First-principles data

Q: What does r2SCAN+rVV10 give for a (10-10) slab of AuPb2 in P6_3mc (remark: perhaps lowered by a distortion)?
A: The surface energy γ is 0.6 J/m^2.

Task: estimate the PBE result for a (10-11) slab of BaPd2 in P6/mmm.
Answer: surface energy γ 0.7 J/m^2

Q: What does r2SCAN+rVV10 give for a (21-30) slab of Ra3ScPo2S3 in P6_3/mcm?
A: The surface energy γ is 0.6 J/m^2.

Q: What does PBE give for the (100) surface of CrBe in P4/mmm (no spin)?
A: The surface energy γ is 3.1 J/m^2.

Task: estimate the r2SCAN+rVV10 result for the (110) surface of TlF in P4/nmm.
Answer: surface energy γ 0.3 J/m^2

Q: What does r2SCAN give for a (110) slab of half-Heusler MgPdSb?
A: The surface energy γ is 1.0 J/m^2.

Task: estimate the PBE result for a (100) slab of fcc scandium.
Answer: surface energy γ 1.1 J/m^2

Task: estimate the PBE result for a (20-21) slab of BaAu in P-6m2.
Answer: surface energy γ 0.3 J/m^2

Task: estimate the r2SCAN result for a (13-1) slab of ordered W0.25Mo1.75N3 in Cm.
Answer: surface energy γ 2.7 J/m^2

Q: What does r2SCAN give for a (041) slab of ZrBi in Cmcm?
A: The surface energy γ is 0.8 J/m^2.

Task: estimate the r2SCAN+rVV10 result for a (001) slab of La2CdSe4 in I-42d (remark: perhaps lowered by a distortion).
Answer: surface energy γ 0.7 J/m^2

Q: What does r2SCAN+rVV10 give for a (210) slab of LaPd3Se4 in Pm-3n?
A: The surface energy γ is 1.0 J/m^2.

Task: estimate the r2SCAN result for a (10-10) slab of Au (gold) in P6_3/mmc.
Answer: surface energy γ 0.9 J/m^2
In the lab, Au (Fm-3m) shows a mean surface energy of 1.4 J/m² (solid-vapor).

Q: What does PBE give for the (210) surface of ThIr in Pm-3m (remark: perhaps lowered by a distortion)?
A: The surface energy γ is 1.0 J/m^2.

Task: estimate the PBE result for a (0001) slab of RbTh3As4 in R-3m.
Answer: surface energy γ 0.4 J/m^2

Task: estimate the r2SCAN+rVV10 result for a (010) slab of Sr2ZrO4 in Cmce.
Answer: surface energy γ 1.0 J/m^2

Q: What does r2SCAN+rVV10 give for a (332) slab of PdPb2 in I4/mcm?
A: The surface energy γ is 0.8 J/m^2.

Q: What does r2SCAN+rVV10 give for a (001) slab of BaTaO2N (BTON) in P4/mmm (remark: may be polar)?
A: The surface energy γ is 1.5 J/m^2.